DFT results

Within PBEsol on r²SCAN geometries, Mn hopping between interstitial positions in trimolybdenum silicide (Pm-3n) is found to have a magnetic moment of Mn (at the transition state) of 0 μB.
Within RPBE on r²SCAN geometries, Mn diffusion via vacancies in rhenium (P6_3/mmc) (Re-site substitutional–vacancy pair, vacancy also on the Re site) is found to have a magnetic moment of Mn (at the transition state) of 1.69 μB.
Mn hopping between interstitial positions in AlNTi2 (P6_3/mmc) was studied in optB86b-vdW on r²SCAN geometries, where its magnetic moment of Mn (in the lowest state) equals 1.44 μB.
Within r2SCAN, Mn on a lattice site in rhodium metal (Fm-3m) (108-atom host supercell) (remark: this functional magnetizes the host in some of these cells, perhaps spuriously) is found to have a magnetic moment of Mn of 3.72 μB.
Within r2SCAN, a pair of substitutional manganese atoms on the Ir sublattice of iridium (Fm-3m) (supercell size 108 sites, actual separation 4.72 Å, lattice-site separation 4.72 Å, 2 shared neighboring host atoms, ↑↓ spin configuration) is found to have a magnetic moment of Mn of 3.54 μB.
Mn diffusion via vacancies in titanium trialuminide (I4/mmm) (begun from Mn on an Al site and an Al vacancy, lowest pair configuration with Mn relocated to an Ti site) was studied in PBEsol on r²SCAN geometries, where its magnetic moment of Mn (in the lowest state) equals 2.19 μB.
Mn migration by the vacancy mechanism in Os (P63/mmc) (on Os's site, paired with a vacancy of Os) was studied in optB86b-vdW on r²SCAN geometries, where its magnetic moment of Mn (in the lowest state) equals 1.84 μB.